Calculated properties

According to r2SCAN+rVV10, BiCuO6V (P-1) has a volume of 13.4 Å³ per atom. At the r2SCAN level, Fe2SiTa3 (Pc) shows a volume of 14.6 Å³ per atom. According to r2SCAN+U, Cu2FeSc3O7 (R3m) has a volume of 12.3 Å³ per atom. According to r2SCAN, HfO3Sr2 (Immm) has a volume of 16.6 Å³ per atom.